r2SCAN ΔSCF run on monoclinic HfO2(010) between Pt(111) electrodes, Hf atom (bonded to 4 O at 1.97 to 2.08 Å, 1 Pt at 2.67 Å and 1 N at 2.74 Å; bonded to the added N; 2.5 Å into the monoclinic HfO2(010) from the electrode's outer plane) at interstitial N (1.2 Å outside the electrode's outer plane) in a stack (remark: atoms' shifts narrowly missed their lab check; one small model of the interface; the frozen core made Hf's shifts 21% too large in test molecules) finished: ΔEB(Hf 4f) relative to the same atom in the defect-free system = 0.31 eV
r2SCAN+rVV10 on rev-vdW-DF2 geometries run on bare Al(111) substrate, ordered monolayer of the phosphonic acid C11H25O4P (R-PO(OH)2 → RPO3H* + ½ H2, R = 11-hydroxyundecyl), molecules packed at 4.15 per nm², 2 to a cell (remark: this kind of calculation missed its lab check; such changes were mostly too negative; a thicker slab binds a little more weakly) finished: ΔΦ = -1.99 eV
HSE06 ΔSCF run on Al2O3 on Al0.25Ga0.75N(0001), O atom (bonded to 4 Al at 1.88 to 2.17 Å; 2.4 Å from the defect's centre; 3.2 Å into the amorphous Al2O3 from the interface at the N face (000-1) of Al0.25Ga0.75N) at an O vacancy (charge 0; 1.7 Å into the amorphous Al2O3 from the interface at the N face (000-1) of Al0.25Ga0.75N) in a stack (remark: atoms' shifts narrowly missed their lab check; one small model of the interface; the glass has partly ordered; atoms move off their sites; a bond of the stack has broken) finished: ΔEB(O 1s) referenced to the average line position inside the a-Al2O3 layer without the defect = 1.35 eV
transition-state theory on rev-vdW-DF2//r2SCAN+rVV10 run on α-cristobalite SiO2(101) with 4.9 single silanols per nm², reaction O-Zr(C5H5)(NMe2)(OH)* + H2O → O-Zr(C5H5)(OH)2* + HNMe2 (co-reactant's ligand exchange; following O-H* + ZrCp(NMe2)3 → O-Zr(C5H5)(NMe2)2* + HNMe2 and then O-Zr(C5H5)(NMe2)2* + H2O → O-Zr(C5H5)(NMe2)(OH)* + HNMe2; the grafted Zr is bonded to one O of the surface), 1.63 nm² cell (remark: r2SCAN+rVV10 missed its lab check on barriers) finished: lg(r/s⁻¹) per vacant site for reaction from the gas phase at 400 °C and 1 Torr = 5.0, log10 of the rate constant (s⁻¹) for reaction from the adsorbed state at 100 °C = 9.4, log10 of the rate constant (s⁻¹) for reaction from the adsorbed state at 200 °C = 10.5, log10 of the rate constant (s⁻¹) for reaction from the adsorbed state at 300 °C = 11.1, log10 of the rate constant (s⁻¹) for reaction from the adsorbed state at 400 °C = 11.6
rev-vdW-DF2 run on bare Re(0001) substrate, ordered monolayer of the amine C4H11N (R-NH2 → RNH2*, R = butyl), molecules packed at 3.81 per nm², 1 to a cell (remark: this kind of calculation missed its lab check; such tilts were far too large) finished: chain tilt θt away from the perpendicular to the surface = 54 degrees
optB88-vdW//rev-vdW-DF2 run on elementary step CH3CH2CH2* + * → CH3CH2CH* + H* on Ir(100) (remark: the same calculation in rev-vdW-DF2 missed its lab check) finished: activation energy from the adsorbed reactant = 0.16 eV
r²SCAN run on Hf on Ta's site in amorphous Ni50Ta50, mean over sites (remark: a learned potential made the glass) finished: net atomic charge of Hf from Bader analysis = 1.19 e, VB(Hf) = 13.7 Å^3, magnetic moment of Hf = 0 Bohr magnetons, nearest-neighbour distance from Hf = 2.51 Å
rev-vdW-DF2 run on individual copper adatom on the surface of monolayer 1T-HfSe2 (remark: the same calculation in r2SCAN+rVV10 missed its lab check on metal adatoms) finished: E_ads (vs. isolated atom, negative = bound) = -2.580 eV
r2SCAN + T-matrix and Boltzmann transport run on indium gallium zinc oxide (R3m, No. 160), B substitutional on In, ordered supercell, q = +3, 1 unpaired electron, off-site B, no phonon–carrier scattering, 1×10²⁰ cm⁻³, direction-averaged (remark: this method missed its lab check on dopants that give free carriers; the defect's scattering is probably a little low; leaves out scattering by the defect's spin or reorientation; the real, disordered material conducts heat much less well; probably a little high, from the phonon mesh) finished: relative decrease in lattice thermal conductivity κL at 300 K = 39 %, additional thermal resistivity at 300 K = 26 m K/kW
r2SCAN on HSE06 geometries run on magnesia, B substitutional on Mg paired with a Li substitutional on Mg, charge +1, spin 1/2, about Cs symmetry, nucleus: O with 5 Mg at 2.01 to 2.06 Å, 3.07 Å from the atom with the most spin, mean of 2 alike (remark: HSE06, which gave the structure, may spread the hole too far) finished: electric quadrupole interaction constant eQV_zz/h of O-17 = 0.94 MHz, integrated spin magnetization in the atom's Voronoi volume = 0.063 electrons
ωB97X-D3(BJ) run on prereaction complex for gas-phase formation of GaCl2F and HF from GaClF2 and HCl by protonolysis, 2S+1 = 1 finished: ΔS with respect to the free reactants at 298 K and 1 bar = -114.8 J/(mol K), Hirshfeld fragment charge (first reactant) = -0.25 e
HSE run on monoclinic zirconium dioxide, Al substitutional on Zr paired with a Cl substitutional on O, charge -1, spin 1/2, on the O site with 3 Zr at a mean 2.09 Å, about C1 symmetry, nucleus: Zr with 7 O at 2.07 to 2.27 Å, 3.19 Å from the atom with the most spin (remark: hardly checked against measurements for such a metal; much of the isotropic part may be the PAW potential's error; the isotropic part is numerically unsure by about 3 MHz; the orbital term is left out, and may be large; the isotropic part lacks core polarization) finished: isotropic ⁹¹Zr HFCC = 31.6 MHz
rev-vdW-DF2//r2SCAN+rVV10 run on Ta(NMe2)5 adsorbed on bare In0.5Ga0.5As(110), coverage 0.51 × 10¹⁴ cm⁻², molecular state (remark: the same calculation in r2SCAN+rVV10 missed its lab check; the alloy is an ordered stand-in) finished: adsorption energy E_ads (negative = exothermic) = -0.92 eV
r2SCAN+rVV10 run on glassy GaF3, ligand transfer F* + SiHCl(CH3)2 → Cl* + SiHF(CH3)2, which hands Cl to a top Ga atom (originally bonded to 5 F), surface unit cell of 1.39 nm² (remark: not checked against measurements; one site of one small amorphous model) finished: ΔE of the deepest bound state found vs. the separated reactants = -1.42 eV, ΔE_reaction, most strongly bound state found to noninteracting products = 0.67 eV
HSE06 (partly with r2SCAN force constants) + T-matrix and Boltzmann transport run on alpha-Ga2O3 (R-3c), Mg on Ga's site, charge +1, no free-carrier scattering, 1e20 defects/cm³ (remark: the same calculation in r2SCAN missed its lab check on dopants that give free carriers; the defect's scattering is probably a little low) finished: phonon thermal conductivity normal to the c-axis at 300 K = 12.2 W m⁻¹ K⁻¹, phonon thermal conductivity parallel to the c-axis at T = 300 K = 13.5 W m⁻¹ K⁻¹
binary-encounter-Bethe (BEB) theory on G0W0 levels//ωB97X-D3(BJ) run on gaseous SF5Br, name: bromopentafluorosulfur (remark: not checked against measurements) finished: total electron-impact ionization cross section Q_ion(12 eV) = 0.0281 Å², total electron-impact ionization cross section Q_ion(15 eV) = 0.680 Å², total electron-impact ionization cross section Q_ion(20 eV) = 2.36 Å², total electron-impact ionization cross section Q_ion(30 eV) = 5.95 Å², total electron-impact ionization cross section Q_ion(50 eV) = 9.78 Å², total electron-impact ionization cross section Q_ion(70 eV) = 11.3 Å²
r2SCAN on r2SCAN+rVV10 geometries run on clean InP(110) surface, Si atom (in Cl5Si2; bonded to 2 Cl and Si, and to P of the surface) of reacted Si2Cl6 (split into Cl5Si2 (on P) and Cl (on In)), θ = 0.68 nm⁻² (remark: other products may be lower) finished: Bader atomic charge q(Si) in the electronic ground state = 2.04 e, final-state partial charge on Si from Bader analysis, including the charge of the core hole = 0.68 e, adsorbate's uptake of Bader electrons in response to core ionisation (overstates the charge transfer) = 1.04
HSE06 on r2SCAN geometries run on amorphous In-Ga-Zn-O (In:Ga:Zn = 1:1:2), Zn atom (bonded to 4 O; 3.89 Å from the defect) at an O vacancy holding one H (charge -1; as H on metal; the missing O was bonded to 1 Ga and 2 Zn; nearest metals Zn at 1.6 Å, Ga at 1.7 Å, Zn at 2.1 Å, Zn at 3.2 Å and Ga at 3.3 Å) (remark: such values missed their lab check; a learned potential made the glass; it may ionize in a larger cell; metals trap two of the electrons, and in HSE06 such forms are almost never as stable as charge +1) finished: zinc-67 quadrupolar coupling C_Q = 38.5 MHz
r²SCAN run on amorphous oxide of Ga and Zn in the atomic ratio 1:2, Zn atom (bonded to 4 O; 3.95 Å from the defect) at an O vacancy with one H 2.8 Å away (charge -1; as H on metal; the missing O was bonded to 3 Ga; the metals nearest to the vacant site are Ga at 1.5 Å, Ga at 1.6 Å, Ga at 2.5 Å, Zn at 3.3 Å and Zn at 3.7 Å) (remark: such values missed their lab check; a learned potential made the glass; metals trap two of the electrons, and in HSE06 such forms are almost never as stable as charge +1) finished: zinc-67 quadrupolar coupling C_Q = 28.9 MHz, asymmetry parameter of the nuclear quadrupole interaction = 0.46
optB86b-vdW run on a bilayer of PtSSe (Se-Pt-S from the bottom) on GaS midway between AbbA BaC and AbbA CbA stacking, sites lettered from the bottom, anions in capitals, strained to a common lattice (remark: not checked against measurements) finished: electrostatic potential jump from the vacuum below to the vacuum above = -809.2 mV
r2SCAN+rVV10 run on bulk CaO (Fm-3m), etch reaction CaO(s) + 2 CH3OH(g) → Ca(OCH3)2(g) + H2O(g) finished: ΔE_rxn per atom removed (overall reaction) = 2.77 eV
HSE run on zinc(II) oxide, In substitutional on Zn paired with an O monovacancy, spin state with total moment 0 μB for defect charge +3 and 1 μB for defect charge +2, metastable form of the defect at charge +3 (remark: one charge is never the lowest (negative U); the pair isn't bound at some charges; such energies were too low in their lab check) finished: Eem^vert (e⁻ capture, initial q = +3) = 0.70 eV, optical ionization energy (vertical) for hole detrapping from charge +3 = 1.84 eV
RPBE run on Zr adatom on Cu(111) (remark: the same calculation in r2SCAN+rVV10 missed its lab check on barriers; functionals disagree on its spin) finished: Ed (hopping, easiest direction) = 0.024 eV
rev-vdW-DF2 run on loss of a C atom from CCHCHCHC* to the Rh(100) surface, leaving CHCHCHC* + C* finished: breaking C–C bond length in the transition state = 2.04 Å, transition-state imaginary-mode wavenumber with immobile slab atoms, sign dropped = 433 1/cm, net charge on the adsorbate at the saddle point (Bader partitioning) = -0.85 e, ZPVE correction to the forward barrier height = -0.07 eV